Computed values

Calculations on a (111) MgO/ZnO superlattice in the rock-salt structure (2:2 cation layers per repeat, no external stress) with LDA (remark: not checked against measurements) yield a total energy referenced to 0.5 NaCl-type MgO plus 0.5 wurtzite-type ZnO of 105.5 meV per formula unit.